Calculated properties

| Formula | Symmetry | Functional | Result |
|---|---|---|---|
| CeAs2O6F2 | P-3m1 | DFT-HSE06 | calculated layer band gap 3.70 eV |
| YTe2S | Cmcm | r2SCAN+rVV10 | calculated layer band gap 0.00 eV |
| hexagonal MoSeS | P63mc, no. 186 | r2SCAN+rVV10 | calculated layer band gap 1.66 eV; calculated layer least direct gap 1.69 eV |
| monoclinic AlSe | C2/m, no. 12 | r2SCAN+rVV10 | calculated layer band gap 2.36 eV; calculated layer least direct gap 2.62 eV |
| CuAsCl | R-3m | DFT-HSE06 | calculated layer band gap 1.25 eV |
| rhombohedral Nb3Br8 | R-3m, no. 166 | DFT-HSE06 | calculated layer band gap 1.20 eV |
| rhombohedral HfSnO3 | R-3, no. 148 | DFT-HSE06 | calculated layer band gap 4.60 eV |
| triclinic C5H6AgN3O3 | P1, no. 1 | DFT-HSE06 | calculated layer band gap 3.78 eV |
| orthorhombic C18H10FeN6Ni | Pnnm, no. 58 | DFT-HSE06 | calculated layer band gap 3.08 eV |
| MoOF | C2/m | DFT-HSE06 | calculated layer band gap 2.76 eV |
| trigonal FeGa2S4 | P-3m1, no. 164 | DFT-HSE06 | calculated layer band gap 2.04 eV |
| monoclinic Mn(CO3)(SO4) | P21/m, no. 11 | DFT-HSE06 | calculated layer band gap 1.69 eV |
| monoclinic YSbBr6 | C2, no. 5 | DFT-HSE06 | calculated layer band gap 4.08 eV |
| orthorhombic RhOF | Pmmn, no. 59 | r2SCAN+rVV10 | calculated layer band gap 0.72 eV |
| orthorhombic LiI·H2O | Pmma, no. 51 | DFT-HSE06 | calculated layer band gap 4.17 eV |
| orthorhombic HfNBr | Pmmn, no. 59 | DFT-HSE06 | calculated layer band gap 3.25 eV |
| trigonal ZrS2 | P-3m1, no. 164 | DFT-HSE06 | calculated layer band gap 2.02 eV |
| triclinic MoF4 | P1, no. 1 | r2SCAN+U+rVV10 | calculated layer band gap 2.63 eV |
| tetragonal Sr2Rh2GeSi | P4mm, no. 99 | r2SCAN+rVV10 | calculated layer band gap 0.00 eV |
| rhombohedral WSe2 | R3m, no. 160 | r2SCAN+rVV10 | calculated layer band gap 1.69 eV; calculated layer band gap with spin-orbit coupling 1.40 eV |
| rhombohedral SrMgSbI | R-3m, no. 166 | r2SCAN+rVV10 | calculated layer band gap 1.85 eV; calculated layer least direct gap 2.41 eV; calculated layer band gap with spin-orbit coupling 1.65 eV |
| monoclinic Nb3ReSe8 | Cm, no. 8 | DFT-HSE06 | calculated layer band gap 0.66 eV |
| trigonal Mg2Ga2Se2S3 | P-3m1, no. 164 | r2SCAN+rVV10 | calculated layer band gap 2.21 eV |
| rhombohedral LiSrSeI | R-3m, no. 166 | DFT-HSE06 | calculated layer band gap 4.11 eV |